DFT results

[LDA] MoGeSi [I4mm]: resistivity times mean free path, ρλ (along c) = 42.05 10⁻¹⁶ Ω m²